Task: estimate the optB88-vdW result for NaSbSe2 (C2/m).
Answer: onset of strong absorption (10 per μm) 1.702 eV, reflectance at 589 nm 49.03 %, refractive index at 589 nm 5.247, extinction coefficient at 589 nm 1.466, refractive index at 193 nm 0.932 and extinction coefficient at 193 nm 1.088

Task: estimate the HLE17 result for Sc₃Ga₅N₈ (#119).
Answer: onset of strong absorption (10 per μm) 4.017 eV, reflectance at 589 nm 18.78 %, refractive index at 589 nm 2.530, extinction coefficient at 589 nm 0.000, refractive index at 193 nm 2.125 and extinction coefficient at 193 nm 2.014

Task: estimate the TASK result for MgGa2GeN4 (Pmm2).
Answer: onset of strong absorption (10 per μm) 4.510 eV, reflectance at 589 nm 14.30 %, refractive index at 589 nm 2.216, extinction coefficient at 589 nm 0.006, refractive index at 193 nm 2.642 and extinction coefficient at 193 nm 0.581

Q: What does HSEsol+SOC give for Ca₆Si₂NF (#225)?
A: The onset of strong absorption (10 per μm) is 1.290 eV, the reflectance at 589 nm is 34.46 %, the refractive index at 589 nm is 3.431, the extinction coefficient at 589 nm is 1.144, the refractive index at 193 nm is 1.009 and the extinction coefficient at 193 nm is 1.777.

Task: estimate the rVV10 result for LiRhSe2 (P-3m1).
Answer: onset of strong absorption (10 per μm) 0.803 eV, reflectance at 589 nm 49.88 %, extinction coefficient at 589 nm 2.750 and refractive index at 193 nm 1.498

Q: What does HSE06 give for Li₅CuO₄ (#12)?
A: The onset of strong absorption (10 per μm) is 3.220 eV, the reflectance at 589 nm is 11.38 %, the refractive index at 589 nm is 2.018, the extinction coefficient at 589 nm is 0.000, the refractive index at 193 nm is 1.258 and the extinction coefficient at 193 nm is 0.560.

Task: estimate the PBEsol result for HfZrSi₂C₄ (#156).
Answer: onset of strong absorption (10 per μm) 0.945 eV, reflectance at 589 nm 31.30 %, refractive index at 589 nm 3.372, extinction coefficient at 589 nm 0.720, refractive index at 193 nm 2.284 and extinction coefficient at 193 nm 2.451

Q: What does HSE06 give for BaCuAgO₂ (#15)?
A: The onset of strong absorption (10 per μm) is 3.571 eV, the reflectance at 589 nm is 15.75 %, the refractive index at 589 nm is 2.316, the extinction coefficient at 589 nm is 0.000, the refractive index at 193 nm is 1.961 and the extinction coefficient at 193 nm is 1.248.

Task: estimate the mTASK result for Hg₂Mg₃Se₃Te₂ (#8).
Answer: onset of strong absorption (10 per μm) 2.599 eV, reflectance at 589 nm 20.43 %, refractive index at 589 nm 2.631, extinction coefficient at 589 nm 0.201, refractive index at 193 nm 2.519 and extinction coefficient at 193 nm 0.405

Task: estimate the PBEsol result for Mg₂NF (#227).
Answer: onset of strong absorption (10 per μm) 3.901 eV, reflectance at 589 nm 11.09 %, refractive index at 589 nm 1.987, extinction coefficient at 589 nm 0.128, refractive index at 193 nm 2.358 and extinction coefficient at 193 nm 0.787

Q: What does EV93 give for SrCaAg₄Ge₂S₈ (#16)?
A: The onset of strong absorption (10 per μm) is 2.851 eV, the reflectance at 589 nm is 22.18 %, the refractive index at 589 nm is 2.780, the extinction coefficient at 589 nm is 0.021, the refractive index at 193 nm is 2.225 and the extinction coefficient at 193 nm is 1.698.

Q: What does PBEsol give for Zr2Mo3WO16 (P1)?
A: The onset of strong absorption (10 per μm) is 3.364 eV, the reflectance at 589 nm is 19.55 %, the refractive index at 589 nm is 2.585, the extinction coefficient at 589 nm is 0.000, the refractive index at 193 nm is 2.066 and the extinction coefficient at 193 nm is 1.291.

Task: estimate the r2SCAN+rVV10 result for SnSi (#4).
Answer: onset of strong absorption (10 per μm) 1.291 eV, reflectance at 589 nm 59.28 %, refractive index at 589 nm 5.889, extinction coefficient at 589 nm 3.223, refractive index at 193 nm 0.754 and extinction coefficient at 193 nm 2.442

Q: What does r2SCAN give for ZnCd₄Se₂S₃ (#5)?
A: The onset of strong absorption (10 per μm) is 3.059 eV, the reflectance at 589 nm is 20.24 %, the refractive index at 589 nm is 2.613, the extinction coefficient at 589 nm is 0.224, the refractive index at 193 nm is 2.100 and the extinction coefficient at 193 nm is 1.835.

Q: What does PBEsol give for InGa₃S₆ (#1)?
A: The onset of strong absorption (10 per μm) is 2.954 eV, the reflectance at 589 nm is 24.93 %, the refractive index at 589 nm is 2.993, the extinction coefficient at 589 nm is 0.051, the refractive index at 193 nm is 2.230 and the extinction coefficient at 193 nm is 2.100.

Q: What does r2SCAN give for Ga2B2As3Sb (P1)?
A: The onset of strong absorption (10 per μm) is 2.327 eV, the reflectance at 589 nm is 36.61 %, the refractive index at 589 nm is 4.042, the extinction coefficient at 589 nm is 0.293, the refractive index at 193 nm is 1.437 and the extinction coefficient at 193 nm is 2.930.

Q: What does HSEsol give for SiSbTe3 (R-3)?
A: The onset of strong absorption (10 per μm) is 1.506 eV, the reflectance at 589 nm is 53.72 %, the refractive index at 589 nm is 5.322, the extinction coefficient at 589 nm is 2.456, the refractive index at 193 nm is 1.221 and the extinction coefficient at 193 nm is 2.259.

Task: estimate the AM05 result for IrAsTe (P213).
Answer: onset of strong absorption (10 per μm) 1.744 eV, reflectance at 589 nm 52.76 %, refractive index at 589 nm 5.957, extinction coefficient at 589 nm 1.429, refractive index at 193 nm 1.444 and extinction coefficient at 193 nm 2.501

Q: What does HSE06 give for Zn₄As₇P (#1)?
A: The onset of strong absorption (10 per μm) is 2.367 eV, the reflectance at 589 nm is 33.79 %, the refractive index at 589 nm is 3.776, the extinction coefficient at 589 nm is 0.015, the refractive index at 193 nm is 1.913 and the extinction coefficient at 193 nm is 2.711.

Task: estimate the v2-sregTM result for Pb2SeTe (I41/amd).
Answer: onset of strong absorption (10 per μm) 1.521 eV, reflectance at 589 nm 61.55 %, refractive index at 589 nm 6.664, extinction coefficient at 589 nm 3.254, refractive index at 193 nm 1.265 and extinction coefficient at 193 nm 1.635

Task: estimate the HSE06 result for stannite Cu₂CdGeSe₄.
Answer: onset of strong absorption (10 per μm) 1.877 eV, reflectance at 589 nm 33.41 %, refractive index at 589 nm 3.477, extinction coefficient at 589 nm 0.918, refractive index at 193 nm 2.140 and extinction coefficient at 193 nm 1.714

Q: What does r2SCAN give for In₃GaAl₂As₂Sb₄ (#1)?
A: The onset of strong absorption (10 per μm) is 1.768 eV, the reflectance at 589 nm is 41.38 %, the refractive index at 589 nm is 4.318, the extinction coefficient at 589 nm is 1.088, the refractive index at 193 nm is 0.897 and the extinction coefficient at 193 nm is 2.357.

Q: What does HSE06 give for Pb₈Se₃Te₅ (#10)?
A: The onset of strong absorption (10 per μm) is 1.666 eV, the reflectance at 589 nm is 58.28 %, the refractive index at 589 nm is 6.667, the extinction coefficient at 589 nm is 2.267, the refractive index at 193 nm is 1.037 and the extinction coefficient at 193 nm is 1.248.

Q: What does r2SCAN+rVV10 give for SnZnSe₂ (#31) (remark: doubtful: so small a gap may close between the k-points)?
A: The onset of strong absorption (10 per μm) is 1.455 eV, the reflectance at 589 nm is 44.93 %, the refractive index at 589 nm is 4.165, the extinction coefficient at 589 nm is 1.891, the refractive index at 193 nm is 1.694 and the extinction coefficient at 193 nm is 1.851.